First-principles data

According to rev-vdW-DF2, the Si$_{3}$H$_{8}$* → SiH$_{3}$SiHSiH$_{3}$* + H* elementary reaction on Si-terminated PtSi ((011) facet, axes b < a < c) with an Si precoverage of 15.8 per nm² (slab area 1.58 × 10⁻¹⁴ cm² per cell) (remark: the surface itself rearranges; the search may have missed a lower arrangement of the layer) has a TS Si···H distance (bond cleavage) of 1.74 Å, a transition-state imaginary-mode wavenumber with immobile slab atoms, sign dropped of 146 1/cm, a net Bader charge on the adsorbate in the activated complex of -0.29 e and a zero-point energy correction to the forward activation energy of -0.07 eV.
According to rev-vdW-DF2, SiHCl$_{3}$(ads) → SiCl$_{3}$(ads) + H(ads) on Si-terminated IrSi(011), axes b < a < c, at an Ir precoverage of 19.1 nm⁻² (slab area 1.57 × 10⁻¹⁴ cm² per cell) (remark: further bonds break past the saddle) has a TS Si···H distance (bond cleavage) of 1.55 Å, a transition-state imaginary-mode wavenumber with immobile slab atoms, sign dropped of 65 1/cm, a net Bader charge on the adsorbate in the activated complex of 0.08 e and a zero-point energy correction to the forward activation energy of -0.04 eV.